Computed values

| Formula | Symmetry | Functional | Result |
|---|---|---|---|
| Sr4Rh2CuZn | #187 | r2SCAN+rVV10 | field gradient Vzz (Cu) 2.84 ×10²¹ V/m²; field gradient's asymmetry (Cu) 0.00; quadrupole coupling size (Cu) 15.1 MHz; highest NQR line (Cu) 7.55 MHz; field gradient Vzz (Zn) 7.71 ×10²¹ V/m²; field gradient's asymmetry (Zn) 0.00 |
| Rh3B | #63 | DFT-r2SCAN | field gradient Vzz (B) -0.33 ×10²¹ V/m²; field gradient's asymmetry (B) 0.54; quadrupole coupling size (B) 0.329 MHz; highest NQR line (B) 0.172 MHz |
| Ti2Co2Sn | R-3m | DFT-r2SCAN | field gradient Vzz (Ti) 1.17 ×10²¹ V/m²; field gradient's asymmetry (Ti) 0.00; quadrupole coupling size (Ti) 6.96 MHz; highest NQR line (Ti) 1.49 MHz; field gradient Vzz (Co) -0.40 ×10²¹ V/m²; field gradient's asymmetry (Co) 0.00 |
| La4Au3Sn | #25 | DFT-r2SCAN | field gradient Vzz (Sn) -7.66 ×10²¹ V/m²; field gradient's asymmetry (Sn) 0.51 |